{"compound": "Sm2CoMnO6", "space_group": "P21/c", "method": "r²SCAN+U", "remark": "4f levels left out", "calculated minimum direct energy gap [eV]": 2.08}
{"compound": "K4Li2TlP3", "space_group": "Fmm2", "method": "r²SCAN+rVV10", "magnetic moment per atom [Bohr magnetons per atom]": 0.0}